Computed values

According to r2SCAN+rVV10, the reaction Zr-O + H2O → Zr-OH + H-O of one molecule with one Zr-O bond in ZrSiO4 glass (at one 2.23 Å bond picked as typical, with the attacked Zr bonded to 7 O, and the leaving O to 4 Zr at angles of 97°, 109° and 140° to the bond, in the product) (remark: a learned potential made the glass; other bonds change too; the attacked bond doesn't fully break) has a Zr–O distance (attacked atom to leaving atom) of 2.30 Å, a Zr(attacked)–O(molecule) distance of 2.41 Å, a separation of the migrating hydrogen from the molecule-derived oxygen of 2.30 Å and a distance of the transferred hydrogen atom from the leaving oxygen atom of 1.00 Å.